Computed values

## monoclinic Zn₂TeSe (#8)
DFT (r2SCAN) results
effective mass of electrons: 0.19 m_0